| crystal | space group | case | functional | Hill-averaged shear modulus G_H [GPa] | VRH Young's modulus [GPa] | C11 [GPa] | C12 [GPa] | C13 [GPa] |
|---|---|---|---|---|---|---|---|---|
| ordered AuAl0.5Ga0.5O2 | R-3m, no. 166 | fixed Ag2AlGaO4 cell | GAM | 60.37 | 158.3 | 237.6 | 84.29 | 69.48 |